Formula; Symmetry; System; Method; Remark; Result
the reaction C2H5* → C2H4* + H* on Ru/Si-terminated CsCl-type RuSi(110); -; -; harmonic transition-state theory on rev-vdW-DF2; this method missed its lab check on barriers; "log10 of the rate constant of the forward reaction in s⁻¹ at 200 °C 5.8; log10 of the rate constant of the forward reaction in s⁻¹ at 300 °C 7.0; log10 of the rate constant of the forward reaction in s⁻¹ at 400 °C 7.8; log10 of the reverse rate constant in s⁻¹ at 300 °C, per site at unit coverages 5.4"
zinc-blende SiGe; F-43m; Mn on Si's site, an ordered alloy, in its lowest form at each charge; HSE06 hybrid DFT; "it may have changed its form; not checked against measurements"; defect level E(0/-1) − Ev in the most stable orientation, uniaxially stressed along [110] to -1% strain 0.280 eV